Simulation summary

optB88-vdW predicts that Al3Ag [Pm-3m] (remark: doubtful) has an enthalpy of mixing ΔH_mix with respect to pure Fm-3m silver and Fm-3m aluminum of 57.40 meV per atom.